α-quartz SiO2, vacancy on the oxygen sublattice paired with an arsenic atom occupying a silicon lattice site, charge 0, spin 1/2, about C1 symmetry, nucleus: O with 2 Si at 1.62 Å, 1.62 Å from the atom with the most spin, the higher in isotropic coupling's size of 2 such by DD-PBE0 on HSE06 geometries => isotropic ¹⁷O hyperfine coupling a -63.4 MHz, axial ¹⁷O hyperfine coupling b (A∥ = a + 2b) -11.1 MHz, quadrupole coupling eQVzz/h of ¹⁷O -5.05 MHz, net spin on the atom (in its Voronoi cell) 0.068 electrons
monoclinic HfO2 [P21/c], La on Hf's site next to interstitial H, charge -1, spin 1/2, about C1 symmetry, nucleus: O with 4 Hf at 2.09 to 2.38 Å, 2.18 Å from the atom with the most spin by r2SCAN on HSE06 geometries (remark: this charge is never the stable one; in a test radical the isotropic part was over 25% off the all-electron value) => isotropic ¹⁷O hyperfine coupling a -5.25 MHz, axial ¹⁷O hyperfine coupling b (A∥ = a + 2b) -5.78 MHz